{"compound": "gas-phase abstraction Ru(cymene)(chd) + H → Ru(cyclo[C(CH(CH2)(CH3))CHCHC(CH3)CHCH])(chd) + H2", "system": "chd: 1,3-cyclohexadiene, cymene: p-cymene", "method": "ωB97M-V//ωB97X-D3(BJ)", "Eckart tunnelling factor κ at 100 °C for the highest TS": 3.9, "Eckart tunnelling factor κ at 200 °C for the highest TS": 2.2, "Eckart tunnelling factor κ at 300 °C for the highest TS": 1.7, "Eckart tunnelling factor κ at 400 °C for the highest TS": 1.5}
{"compound": "the gas-phase reaction S(OiPr)2 → SH(OiPr) + Me2CO", "method": "ωB97M-V//PBE0-D3(BJ)", "remark": "not checked against measurements", "enthalpy change of the reaction at 298 K [kJ/mol]": 5.5, "G(products) − G(reactants) at 298 K and 1 bar [kJ/mol]": -54, "G(products) − G(reactants) at 500 K and 1 bar [kJ/mol]": -95, "G(products) − G(reactants) at 700 K and 1 bar [kJ/mol]": -136}